Computed values

With r²SCAN+rVV10, we obtain for Cs2TlBiBr6 (P21/c) a principal component of the electric field gradient at the bismuth site of 1.99 ×10²¹ V/m², a quadrupole asymmetry parameter for bismuth of 0.16, a modulus of the bismuth nuclear quadrupole coupling e²Qq/h of 20.3 MHz and a highest zero-field quadrupole resonance frequency of the Bi nuclei of 3.37 MHz.
Calculations on Ba2BiAs2 (Immm, orthorhombic) with r²SCAN+rVV10 yield a wavelength at the reflectance minimum of 490 nm and a dip reflectivity R_dip of 40 %.
With r2SCAN, we obtain for SrPt2ZnSi2 (P-3m1) a NN Pt–Si separation of 2.43 Å, a NN Pt–Zn separation of 2.73 Å and a NN Sr–Si separation of 3.32 Å.
With r2SCAN, we obtain for Pt6B (Fddd, orthorhombic) an absorptive part of the interband relative permittivity at 3 eV of 10 and an absorptive part of the interband relative permittivity at 5 eV of 7.2.
With r²SCAN+rVV10, we obtain for Ta2CSb2 (R-3m, rhombohedral) a NN Ta–C separation of 2.19 Å and a NN Ta–Sb separation of 2.97 Å.
With r2SCAN, we obtain for MgNi2Sn (P63/mmc, hexagonal) an enthalpy of formation of -0.20 eV atom⁻¹.
With r²SCAN+rVV10, we obtain for Ba3VBS7 (Pnma, orthorhombic) a principal component of the electric field gradient at the vanadium site of -1.67 ×10²¹ V/m², a quadrupole asymmetry parameter for vanadium of 0.14, a modulus of the vanadium nuclear quadrupole coupling e²Qq/h of 2.11 MHz, a highest zero-field quadrupole resonance frequency of the V nuclei of 0.450 MHz, a principal component of the electric field gradient at the boron site of 2.49 ×10²¹ V/m² and a quadrupole asymmetry parameter for boron of 0.15.
Calculations on Sr3Au2In7 (R-3m, rhombohedral) with r2SCAN yield a N(E_F) of 0.41 per eV per atom.
With r²SCAN+rVV10, we obtain for Ba2Hf3Se8 (C2/m) an incompressibility of 46 GPa.
With r²SCAN+rVV10, we obtain for ZrSe2Cl12 (Fdd2, orthorhombic) a NN Se–Cl separation of 2.18 Å and a NN Zr–Cl separation of 2.47 Å.
Calculations on cesium hexachlorotitanate(III) (C2/c, monoclinic) with r²SCAN+U+rVV10 yield an elastic modulus c11 of 34.4 GPa, an elastic modulus c12 of 17.5 GPa, an elastic modulus c13 of 13.5 GPa, an elastic modulus c22 of 28.7 GPa, an elastic modulus c23 of 12.3 GPa and an elastic modulus c33 of 28.6 GPa.
Calculations on In2VF6 (P21/c, monoclinic) with r²SCAN+U yield a computed E_gap of 0.45 eV.
Calculations on (N2H5)2(C6O4Cl2) (P21/c, monoclinic) with r²SCAN+rVV10 shifted to the HSE06 gap yield a computed absorption onset energy minus bandgap of 0.08 eV, an energy at which direct absorption first reaches 10 per micrometre of 3.15 eV, an α_dir(589 nm) of 0.00 per μm and an ideal solar cell efficiency η (thickness L = 0.5 μm, direct absorption) of 7.4 %.
With r²SCAN+rVV10, we obtain for Ba5Ga2As6 (Pbam) a volume of 30.8 A^3/atom.
With r2SCAN, we obtain for Sc3TiN4 (Cmmm, orthorhombic) a volume of 10.8 A^3/atom.
With r²SCAN+rVV10, we obtain for Na2Cu2PuTe4 (C2/m, monoclinic) a N(E_F) of 0.36 per eV per atom.